DFT results

## ordered MgNi5As1.5P0.5 in C2
HSE03 results
calculated band gap: 0.0 eV

## Sr3AsBi in Pmmn, (1 0 0)-oriented surface, 7.2 Å film
sX-LDA results
remark: doubtful: the gap is so narrow that the bands may be crossed or inverted
calculated band gap: 0.1 eV

## TiPt2CuAl2 in P2/m, (110) surface, 3.8 Å film
HSE06 results
calculated band gap: 0.0 eV

## Te3SeO8 in C2
r2SCAN results
calculated band gap: 3.4 eV

## Hg3ZnSeTe3 in Pmm2
HSE06 results
calculated band gap: 0.3 eV

## MnPd4Pt in C2/m
HSE06 results
remark: not the ground state
calculated band gap: 0.0 eV

## BaNi2P2O8 in R-3
PBEsol+DMFT results
calculated band gap: 6.1 eV

## Rb2CaBr4 in C2/m
r2SCAN+rVV10+SOC results
calculated band gap: 4.6 eV